Simulation summary

MgCd2ZnSe4 in P-42m by GLLB-SC → harmonic average of the effective mass of holes over crystal directions 0.365 m_e
H6K2Ti in P-62m by DFT-r2SCAN → harmonic average of the effective mass of holes over crystal directions 2.839 m_e
H4K3Pd2Rb in Amm2 by DFT (LDA) → harmonic average of the effective mass of holes over crystal directions 1.270 m_e
CaSn5Te6 in C2/m by DFT-PBEsol → harmonic average of the effective mass of holes over crystal directions 0.108 m_e, isotropic shear modulus μ (Hill approximation) 27.10 GPa, modulus of elasticity (Hill average) 67.90 GPa, ν_VRH 0.253, longitudinal sound velocity vl (polycrystalline) 3.642 km/s
CaO2Zn in P-4m2 by WC → harmonic average of the effective mass of holes over crystal directions 3.397 m_e
Be2Cd2S3Se in Amm2 by DFT (LDA) → harmonic average of the effective mass of holes over crystal directions 0.379 m_e
Be3Cd3Se2Te4 in P3m1 by WC (remark: doubtful: the gap is so narrow that the bands may be inverted) → harmonic average of the effective mass of holes over crystal directions 0.187 m_e
H2AlBr5 in P1 by MGGAC (remark: doubtful) → harmonic average of the effective mass of holes over crystal directions 4.170 m_e
Ba2AgSb in R3m by DFT-PBEsol → harmonic average of the effective mass of holes over crystal directions 0.740 m_e, isotropic shear modulus μ (Hill approximation) 8.93 GPa, modulus of elasticity (Hill average) 23.26 GPa, second-order elastic constant C11 32.64 GPa, second-order elastic constant C12 16.44 GPa
CaLuOP in R-3m by TASK → harmonic average of the effective mass of holes over crystal directions 2.160 m_e
AsCl5Rb2 in I4mm by DFT (LDA) (remark: doubtful) → harmonic average of the effective mass of holes over crystal directions 1.793 m_e
BiF4Fr2H2K in I4/mmm by r²SCAN+D3(BJ) → harmonic average of the effective mass of holes over crystal directions 0.956 m_e
GaAl4Sb5 in I-4 by MN15-L → harmonic average of the effective mass of holes over crystal directions 0.212 m_e
AlAuSe2 in P42/m by DFT (LDA) → harmonic average of the effective mass of holes over crystal directions 0.520 m_e, isotropic shear modulus μ (Hill approximation) 7.79 GPa, modulus of elasticity (Hill average) 20.78 GPa, second-order elastic constant C11 25.77 GPa, second-order elastic constant C12 19.64 GPa
F6SnSr in Fm-3m by DFT-PBEsol (remark: doubtful) → harmonic average of the effective mass of holes over crystal directions 5.807 m_e
Pb3SSe2 in C2/c by r²SCAN+rVV10 (remark: doubtful) → harmonic average of the effective mass of holes over crystal directions 0.130 m_e
HfLiRhSi in F-43m by DFT-PBEsol (remark: doubtful) → harmonic average of the effective mass of holes over crystal directions 0.911 m_e
Cd2PbS3 in Imm2 by mBJ (remark: doubtful) → harmonic average of the effective mass of holes over crystal directions 1.769 m_e
VRhGe in F-43m by LAK (remark: doubtful) → harmonic average of the effective mass of holes over crystal directions 1.120 m_e
ordered MgS0.25Te0.75 in Cm by DFT-r2SCAN → harmonic average of the effective mass of holes over crystal directions 0.500 m_e
Au2Bi2CsK2Rb in Pm by mBEEF (remark: doubtful) → harmonic average of the effective mass of holes over crystal directions 1.521 m_e
KLiNaSb in R3m by TASK (remark: doubtful) → harmonic average of the effective mass of holes over crystal directions 0.626 m_e
C2InKO6 in R-3 by vdW-DF2 (remark: doubtful) → harmonic average of the effective mass of holes over crystal directions 4.209 m_e
S6SeSn4Te in R3m by optPBE-vdW (remark: doubtful: the gap is so narrow that the bands may be inverted) → harmonic average of the effective mass of holes over crystal directions 0.867 m_e